DFT results

## Zn₂Fe₃RhO₈ (zinc iron rhodium oxide) in R3̄m
r2SCAN+U shifted to the HSE06 gap results
ordinary index no at 589 nm (E ⊥ c): 2.34
real part of the refractive index for E ∥ c at 589 nm: 2.48

## NaPaI₄ (sodium protactinium iodide) in C2/m
r2SCAN+rVV10 shifted to the HSE06 gap results
refractive index at 589 nm at 31° to the c axis: 2.21
RI at 589 nm (vibration direction 58° from a): 2.28
refractive index for 589 nm light polarised parallel to the b-axis: 2.93

## C₆H₁₈HgMnN₄Sb₂Se₅ in P1̄
r2SCAN+rVV10 shifted to the HSE06 gap results
refractive index at 589 nm at 9° to the c axis: 2.48
RI at 589 nm (vibration direction 44° from a): 2.58
refractive index at 589 nm in a direction 45° from the b axis: 3.60

## FeGaCl₆ (iron gallium chloride) in Cm
r2SCAN+U+rVV10 shifted to the HSE06 gap results
refractive index for 589 nm light polarised parallel to the b-axis: 1.72
refractive index at 589 nm at 57° to the c axis: 1.84
RI at 589 nm (vibration direction 22° from a): 1.91

## Mg₂Na₃SbSe₆ in C2/m
r2SCAN shifted to the HSE06 gap results
real part of the refractive index for E ∥ c at 589 nm: 2.51
refractive index for 589 nm light polarised parallel to the b-axis: 2.63
n(589 nm) for E ⊥ bc: 2.75

## TlLuBeS₃ (thallium lutetium beryllium sulfide) in Cmcm
r2SCAN shifted to the HSE06 gap results
refractive index n along [100] at λ = 589 nm: 2.56
refractive index for 589 nm light polarised parallel to the b-axis: 2.52
real part of the refractive index for E ∥ c at 589 nm: 2.49

## Au₂GeTe₂ in P2₁/c
r2SCAN+rVV10 shifted to the HSE06 gap results
refractive index for 589 nm light polarised parallel to the b-axis: 3.50
refractive index at 589 nm at 48° to the c axis: 4.04
RI at 589 nm (vibration direction 40° from a): 4.22

## K₂PtRh₂O₆ (potassium platinum rhodium oxide) in C2/m
r2SCAN shifted to the HSE06 gap results
index of refraction at 589 nm for light polarized perpendicular to the ab-plane: 2.04
refractive index for 589 nm light polarised parallel to the b-axis: 2.50
refractive index n along [100] at λ = 589 nm: 2.50